First-principles data

- Ta5C4SCl [P3m1, #156]: r²SCAN with spin-orbit coupling mean spin-splitting energy ⟨ΔE⟩ at E_F (r²SCAN) 48 meV